We ran r2SCAN meta-GGA on Be on Pd's site in amorphous Pd80Si20 (mean over sites) (remark: not checked against measurements; a learned potential made the glass; sites were chosen for an easy hop of the host's atom) and found that its migration barrier into a neighboring Pd vacancy is 0.55 eV.